Computed values

LAK on r2SCAN geometries run on amorphous form of InGaZnO₄, In atom (neighbours O at 2.08, 2.12, 2.12, 2.16 and 2.39 Å; nearest metal Zn at 3.25 Å; 2.48 Å from the defect) at an O vacancy (charge +1; the missing O was bonded to 1 In, 1 Ga and 1 Zn; nearest metals Ga at 1.9 Å, Zn at 2.3 Å, In at 2.5 Å, Zn at 3.2 Å and In at 3.4 Å) (remark: not checked against measurements; a learned potential made the glass; it may ionize in a larger cell; the isotropic part lacks core polarization; this form is never the stable one in HSE06) finished: isotropic hyperfine parameter a for In-115 = 201 MHz, ¹¹⁵In A-tensor principal value (smallest by absolute value) = 195 MHz, intermediate-magnitude principal value of the ¹¹⁵In hyperfine tensor = 196 MHz, ¹¹⁵In hyperfine coupling tensor principal component (largest in magnitude) = 211 MHz